N at the Σ9 (114)[1-10] symmetric tilt grain boundary in bcc W, interstitial, 2.35 solute atoms per nm² by r²SCAN => minimum N–W separation 2.05 Å, QTAIM (Bader) atomic charge of the N solute -1.55 e, increase in normal expansion over the pure, solute-free grain boundary 0.10 Å